Calculated properties

Calculations on Se at the As position in Sn4As3P [#221] (1 in 12) with DFT (PBEsol) yield a lattice constant a of 5.683 Å, a mean distance from the doped site to its 6 nearest neighbours of 2.889 Å and a change in volume per atom of 0.550 %.
With DFT (PBE), we obtain for Ga at the Al position (site 2 of 3) in Al6Re [#63] (1 in 24) a lattice constant a of 7.637 Å, a lattice constant b of 6.628 Å, a lattice constant c of 9.061 Å, a mean distance from the doped site to its 11 nearest neighbours of 2.836 Å and a change in volume per atom of 0.050 %.
With DFT (r2SCAN), we obtain for AlGaN2 [#156] a lattice constant a of 3.146 Å and a lattice constant c of 15.27 Å.
Calculations on Cu at the Pb position in PbF2 [#71] (under +1.6% of biaxial strain in the (110) plane, 1 in 8) with DFT (PBEsol) yield a lattice constant a of 4.003 Å, a lattice constant b of 4.234 Å, a lattice constant c of 5.988 Å, a mean distance from the doped site to its 8 nearest neighbours of 2.458 Å and a change in volume per atom of -2.083 %.
With DFT (PBEsol), we obtain for Sc at the Lu position in In3Lu [#221] (1 in 8) a lattice constant a of 4.512 Å, a mean distance from the doped site to its 12 nearest neighbours of 3.168 Å and a change in volume per atom of -0.547 %.
With DFT (PBE), we obtain for O at the N position (next to 6 Mo) in CrMo3N4 [#187] (1 in 16) (remark: doubtful) a lattice constant a of 2.818 Å, a lattice constant c of 11.23 Å, a mean distance from the doped site to its 6 nearest neighbours of 2.225 Å and a change in volume per atom of 0.488 %.
Calculations on TaNb3N4 [Imm2] with DFT (PBEsol) yield a lattice constant a of 2.931 Å, a lattice constant b of 11.44 Å, a lattice constant c of 5.078 Å, a density of 10.06 g/cm³, a mean distance to the nearest neighbour of 2.208 Å and a shortest distance between two atoms of 2.202 Å.
With DFT (r2SCAN), we obtain for cristobalite SiO2 [#92] a lattice constant a of 4.982 Å, a lattice constant c of 6.921 Å, a density of 2.323 g/cm³, a mean distance to the nearest neighbour of 1.612 Å and a mean distance from Si to its 4 nearest neighbours of 1.613 Å. Measurements on it find a = 4.97, c = 6.93 Å (low cristobalite) and a density of 2.26 g/cm³ (cristobalite, X-ray density, phase in fly ash sintered at 1200 C, X-ray diffraction).
Calculations on HfNiSi [F-43m] with DFT (PBEsol) yield a lattice constant a of 5.734 Å, a density of 9.344 g/cm³, a mean distance to the nearest neighbour of 2.483 Å and a shortest distance between two atoms of 2.483 Å.
With DFT (r2SCAN), we obtain for Pt at the Ir position in A15 IrMo3 (25% Pt) a lattice constant a of 4.978 Å, a mean distance from the doped site to its 12 nearest neighbours of 2.792 Å and a change in volume per atom of 0.242 %.
Calculations on Fe at the Zn position (site 3 of 4) in ZnMgSSe [#156] (8.33% Fe) with DFT (PBE) yield a lattice constant a of 4.037 Å, a lattice constant c of 26.47 Å, a mean distance from the doped site to its 4 nearest neighbours of 2.426 Å and a change in volume per atom of -0.086 %.
Calculations on AgInTe2 [R3m] with DFT (PBEsol) yield a lattice constant a of 4.350 Å, a lattice constant c of 19.31 Å, a density of 7.521 g/cm³, a mean distance to the nearest neighbour of 2.846 Å and a shortest distance between two atoms of 2.755 Å. In the lab, AgInTe2 (chalcopyrite, I-42d) shows a density of 6.12 g/cm³ (X-ray).